| compound | system | theory | remark | result |
|---|---|---|---|---|
| SiCl<sub>3</sub>I adsorbed on Si-terminated MnP-type RhSi(011) (axes b < a < c) | - | r2SCAN+rVV10//rev-vdW-DF2 | the same calculation in rev-vdW-DF2 missed its lab check | chemisorption or physisorption energy (negative if bound) -0.71 eV; formation energy with HCl(g), SiH<sub>4</sub>(g), HI(g) and H<sub>2</sub>(g) as reference species -3.85 eV |
| single gas-phase pair of neutral Rb and Pb atoms | lowest electronic state found, relative to the separate atoms | scalar-relativistic PBE0 | not checked against measurements; lacks spin-orbit coupling, which matters here | interatomic potential at 1.1 Å 183.1 eV; interatomic potential at 1.2 Å 123.4 eV; interatomic potential at 1.3 Å 84.65 eV; interatomic potential at 1.4 Å 58.82 eV; interatomic potential at 1.5 Å 41.22 eV; interatomic potential at 1.6 Å 29.06 eV |
| bare (110)-oriented tungsten surface | C atom (bonded to 2 C and N, and to W of the surface) of intact adsorbed aniline, coverage 0.88 per nm² | PBEsol ΔSCF on r2SCAN+rVV10 geometries | not checked against measurements | core-level C 1s binding-energy shift (relative to C bonded to N and 2 C in gaseous aniline, after adding the adsorbate-free surface's work function) -0.56 eV |
| indium gallium oxide (amorphous, 1 In per 5 Ga) | In atom (neighbours O at 2.08, 2.11, 2.11, 2.11 and 2.35 Å; nearest metal Ga at 3.17 Å; 2.85 Å from the defect) at an O vacancy holding two H (charge +1; as two H on metals; the missing O was bonded to 1 In and 3 Ga; nearest metals Ga at 2.1 Å, Ga at 2.3 Å, In at 2.3 Å, Ga at 2.9 Å and In at 3.6 Å) | LAK on r2SCAN geometries | a learned potential made the glass; the structure isn't a minimum in HSE06; the isotropic part lacks core polarization; this form is never the stable one in HSE06 | isotropic hyperfine parameter a for In-115 -57.8 MHz; weakest principal hyperfine coupling to the indium-115 nucleus -56.4 MHz; ¹¹⁵In A-tensor principal value (middle by absolute value) -56.8 MHz; ¹¹⁵In hyperfine coupling tensor principal component (largest in magnitude) -60.1 MHz |
| the gas-phase addition MoO2Br2 + BH3 → MoH(O)(BH2O)Br2 | - | ωB97X-D3(BJ) | - | TS entropy at 298 K and 1 bar relative to separated reactants (singlet pathway, step 2 of 2) -143.2 J/(mol K); ΔZPE‡ relative to separated reactants (singlet path, step 2 of 2) 9.9 kJ/mol |
| single H<sub>2</sub>O molecule on freestanding graphene with a pore formed by removing one six-carbon ring and substituting N for the 6 edge atoms | - | RPBE-D3(0) on r2SCAN+rVV10 geometries | r2SCAN+rVV10 missed its lab check on the few such cases measured; partly strain, at r2SCAN+rVV10's lattice constant | permeation transition-state energy relative to the gas phase 0.033 eV; penetration barrier relative to the physisorption minimum 0.56 eV |
| amorphous InGaZnO4 of low density (5.53 g/cm³) | In atom (bonded to 5 O; 3.34 Å from the defect) at interstitial H (charge -1; as H on metal; nearest metals In at 1.9 Å, In at 2.3 Å, Ga at 3.2 Å, In at 3.2 Å and In at 3.3 Å) | LAK on r2SCAN geometries | such values missed their lab check, which had only other elements; a learned potential made the glass; usually not the lowest form at this charge | C_Q (e²qQ/h) of ¹¹⁵In 266 MHz |
| amorphous indium gallium zinc oxide with an atomic ratio of In:Ga:Zn = 10:1:1 | In atom (neighbours O at 2.08, 2.10, 2.13, 2.14 and 2.42 Å; nearest metal In at 3.16 Å; 3.72 Å from the defect) at interstitial H (charge +1; as a hydroxyl; nearest metals In at 2.6 Å, In at 2.6 Å, In at 3.0 Å, In at 3.1 Å and In at 3.2 Å) | r2SCAN | such values missed their lab check, which had only other elements; a learned potential made the glass; includes a lasting rearrangement of the glass | C_Q (e²qQ/h) of ¹¹⁵In -252 MHz; EFG asymmetry parameter η 0.68 |